orthorhombic Cu5Au (Cmmm); r2SCAN; shear modulus μ 50 GPa; Young modulus 136 GPa